{"compound": "V_O+2H near the interface of a-SiO2 on a-InGaZnO4 (model 2)", "system": "a-InGaZnO4 side of interface 2, d = 0.5 Å", "method": "r2SCAN", "remark": "one site in one model; the defect moves or rebonds away from this site; a lower structure may be missing; a nearby site is lower; a lower state of another sort isn't counted; not checked against measurements", "total energy gain from adding 2 free H atoms, charge state +2 throughout [eV]": 4.77}